Computed values

Compound, Space group, Case, Functional, Remark, Result, experiment
ZrTaPt2Zn2, Pmmn, -, r²SCAN, -, density ρ 13.15 g/cm^3; decomposition energy ΔEd (compound minus competing phases) 36 meV atom⁻¹; E_coh per atom 5.34 eV atom⁻¹; DOS at EF 0.41 per eV per atom, -
Ag2LiSb, Pmmn, -, r²SCAN, -, calculated energy band gap 0.00 eV, -
Al2GeO5, Pnma, -, r²SCAN, -, density ρ 3.91 g/cm^3; decomposition energy ΔEd (compound minus competing phases) 31 meV atom⁻¹; E_coh per atom 5.89 eV atom⁻¹, -
BaBi2Mg2, P-3m1, -, r²SCAN, -, calculated direct band gap 1.07 eV, -
CaTi2O4-type Cr2MgO4, -, -, r2SCAN+U, -, density ρ 4.87 g/cm^3; decomposition energy ΔEd (compound minus competing phases) 97 meV atom⁻¹, "Cr2MgO4 (spinel, Fd-3m): density 4.4 g/cm³"
Pt2TiO6, P-31m, -, r²SCAN, -, volume per atom 10.5 Å³ per atom, -
AsSbTe3, Pnma, -, r2SCAN+rVV10, -, enthalpy of formation -0.02 eV atom⁻¹, -
Li2S4SrTi, I-42m, -, r²SCAN, -, density ρ 2.67 g/cm^3; decomposition energy ΔEd (compound minus competing phases) 38 meV atom⁻¹; E_coh per atom 4.42 eV atom⁻¹, -
AsLa2Te, R-3m, spin-orbit: if heavy, "the Boltzmann equation for a metal (on r2SCAN's electron-phonon coupling, with PBEsol's spin-orbit correction)", -, "phonon-limited electrical resistivity at 300 K 28.76 μΩ·cm; phonon-limited resistivity at 300 K along the most conductive direction (r2SCAN, with any spin-orbit correction) 26.23 μΩ·cm; r2SCAN electrical resistivity anisotropy ratio (max/min, including any SOC correction) 1.36; electron MFP at 300 K (r²SCAN, incl. SOC correction if any) 8.3 nm; electron transport relaxation time τtr at 300 K (Drude model, r2SCAN, incl. any SOC correction) 13.5 fs; r2SCAN resistivity of a square wire of width 8 nm at 300 K, including any spin-orbit correction 52.2 μΩ·cm", -
Bi2GeS4, R-3m, -, r2SCAN+rVV10, -, volume per atom 24.3 Å³ per atom, -
In4SSe2, Pnnm, temperature: 300, Boltzmann equation in r2SCAN+rVV10, -, "average lattice thermal conductivity at 300 K from the Boltzmann transport equation with r2SCAN 0.96 W m-1 K-1; 300 K lattice thermal conductivity (LTC) in the lowest-κ direction from r2SCAN Boltzmann transport calculations 0.61 W m-1 K-1; max-to-min anisotropy ratio of the phonon thermal conductivity at 300 K from r²SCAN BTE calculations 2.36; average frequency-normalised phonon linewidth at 300 K (Boltzmann transport, r2SCAN) 3.10 %; r2SCAN BTE coherent share of κ_lat at 300 K 14.00 %", -
Cu11GeS15Zn3, P31m, -, r²SCAN, -, density ρ 4.54 g/cm^3; decomposition energy ΔEd (compound minus competing phases) 24 meV atom⁻¹; E_coh per atom 3.62 eV atom⁻¹; DOS at EF 0.19 per eV per atom, -
KO6SrTaTi, Cm, -, r2SCAN+rVV10, -, volume per atom 12.4 Å³ per atom, -
SrTi2SnO6, Amm2, -, HSE, -, calculated direct band gap 2.80 eV, -
beta-BiFeO3, -, -, r2SCAN+U, -, total magnetic moment per atom 0.00 Bohr magnetons per atom, "BiFeO3 (perovskite): saturation moment per atom 0.01 μB (in a saturating field, 5 K, weak ferromagnetism of canted antiferromagnet, epitaxial film, SQUID magnetometry)"
alpha-O5V2, -, -, r2SCAN+rVV10, -, bulk elastic modulus 79 GPa, bulk modulus 50 GPa
Cu2Rb2Se4Si, Ibam, temperature: 300, "Boltzmann equation in PET-MAD, on a structure that the potential relaxed and DFT didn't", -, "coherence fraction κC/κL at 300 K (MLIP, BTE) 27.30 %; four-phonon scattering fraction for heat-carrying phonons at 300 K (BTE, MLIP) 16.4 %; Λ50 at 300 K (phonon BTE, MLIP) 7.3 nm; aa component of the lattice thermal conductivity tensor at 300 K (phonon Boltzmann equation, ML interatomic potential) 0.63 W m-1 K-1; lattice thermal conductivity κb at 300 K from BTE calculations with an ML potential 0.60 W m-1 K-1; lattice contribution to the c-axis thermal conductivity at 300 K from Boltzmann transport theory with a machine learning potential (MLP) 0.50 W m-1 K-1", -
Cd3Ga2O12Ti3, P1, -, r2SCANh, -, volume per atom 10.6 Å³ per atom, -
NaCoAs, P4/nmm, -, r²SCAN, -, bulk elastic modulus 49 GPa, -
Al2C2Sc, P-3m1, -, GGA-PBEsol, -, total magnetic moment per atom 0.00 Bohr magnetons per atom, -
AlF5Ge, P212121, -, r²SCAN, -, enthalpy of formation -3.11 eV atom⁻¹, -
Al3Ca2Si5, Pm, -, "r2SCAN, for the best-conducting or the mean polarisation", above a zero of ε1 at 1.27 eV that is too damped to count, energy of the lowest-lying plasmon mode for the most conducting or the mean polarization 14.87 eV, -
Ag2HgSnTe4, I-4, -, r2SCAN+rVV10, -, density ρ 6.51 g/cm^3; decomposition energy ΔEd (compound minus competing phases) 16 meV atom⁻¹; E_coh per atom 2.71 eV atom⁻¹, -
Y2Pt2O7, Fd-3m, "temperature: 300, grain: 50, mass of: Pt, mass: 106.4", "Boltzmann equation in PET-MAD, on a structure that the potential relaxed and DFT didn't, with Pt's mass set to 106.4", -, "average lattice thermal conductivity at 300 K for a grain size of 50 nm (BTE, machine-learning potential, atomic mass of one element changed) 6.18 W m-1 K-1", -